DFT results

Formula  Space group  System  Method  Remark  Result
SrFeCoSi₂  I4̄m2  ε_biax = +0.75% in the (001) plane  PET-OMat-S (machine-learned potential)  -  softest optical mode frequency at q = 0 (negative if unstable) 144.6 1/cm
ZrTaIrSi₂  F222  -  DFT-PBEsol  -  a 5.543 Å; b lattice parameter 5.549 Å; c-axis length 10.66 Å; theoretical density 10.55 g/cm³; average distance from each atom to its closest neighbor 2.497 Å; mean interatomic distance between iridium and its 8 nearest neighbouring atoms 2.632 Å
Ta2VC3  P4/mmm  -  DFT (LDA)  -  theoretical E_g 0.00 eV
Sc₂Si₃Ge  R3̄m  -  DFT-HSE06  -  cell volume per atom 16.8 A^3/atom
Rb₂HfBr₄I₂  C2/m  -1.2% [010] uniaxial strain  DFT-r2SCAN  -  softest optical mode frequency at q = 0 (negative if unstable) 16.21 1/cm; orientationally averaged electronic relative permittivity ε_r,∞ 3.326; mean long-wavelength refractive index 1.824
NbRh₂Al  P4/mmm  -  DFT (LDA)  doubtful: it includes the strain energy of another functional's geometry  heat of formation -0.79 eV per atom
In₃Al₃P₂As₄  P3m1  -  DFT-r2SCAN  -  a 4.111 Å; c-axis length 20.26 Å; theoretical density 4.408 g/cm³; average distance from each atom to its closest neighbor 2.483 Å
cubic CsYbCl₃  -  +1.6% [110] uniaxial strain  DFT-r2SCAN  -  theoretical E_g 1.01 eV